Simulation summary

## RuCoNiSi6 [P3m1, #156]
MACE-MPA-0 (machine-learned potential) results
formation energy per atom: -0.39 eV atom⁻¹

## Ta5NbN3 [Cm, #8], -1% biaxial strain parallel to (001)
PBE results
mean atomic volume: 13.3 Å³/atom